Computed values

Q: What does PBE+D3(BJ) give for a neutral tantalum antisite on the tellurium site (next to 3 Ta) in trigonal TaTe₄Ti (No. 164) (24-atom cell)?
A: The avg. 1NN radial relaxation around the defect (+ outward, − inward) is -0.331 Å and the maximum host-atom displacement is 0.364 Å.

Task: estimate the PBEsol result for a neutral vacant niobium site in monoclinic C₄NbTa₂Ti (No. 10) (32-atom cell).
Answer: avg. 1NN radial relaxation around the defect (+ outward, − inward) 0.029 Å and maximum host-atom displacement 0.112 Å

Task: estimate the PBEsol result for a neutral Sb vacancy in In2AlSbAs2 (P3m1) (24-atom cell).
Answer: avg. 1NN radial relaxation around the defect (+ outward, − inward) -0.242 Å and maximum host-atom displacement 0.516 Å

Task: estimate the PBE result for a neutral vacant potassium site in hexagonal KPZn (No. 194) (under -1% of biaxial strain in the (0001) plane, 24-atom cell).
Answer: avg. 1NN radial relaxation around the defect (+ outward, − inward) 0.002 Å and maximum host-atom displacement 0.073 Å

Task: estimate the rVV10 result for a neutral As-on-Pb antisite in PbAs2Se2Te2 (R-3m) (28-atom cell).
Answer: avg. 1NN radial relaxation around the defect (+ outward, − inward) -0.146 Å and maximum host-atom displacement 0.220 Å

Task: estimate the PBE result for a neutral vacant iron site (next to 6 Co and 2 Fe) in monoclinic CoFe (No. 12) (24-atom cell).
Answer: avg. 1NN radial relaxation around the defect (+ outward, − inward) -0.036 Å and maximum host-atom displacement 0.063 Å

Task: estimate the PBE result for a neutral vacant bromine site (site 2 of 3) in orthorhombic AlBr₄Cs (No. 62) (24-atom cell).
Answer: avg. 1NN radial relaxation around the defect (+ outward, − inward) -0.158 Å and maximum host-atom displacement 0.951 Å

Task: estimate the rev-vdW-DF2 result for a neutral vacant tellurium site (site 2 of 3) in trigonal Mo₂STe₃ (No. 156) (24-atom cell).
Answer: avg. 1NN radial relaxation around the defect (+ outward, − inward) -0.094 Å and maximum host-atom displacement 0.120 Å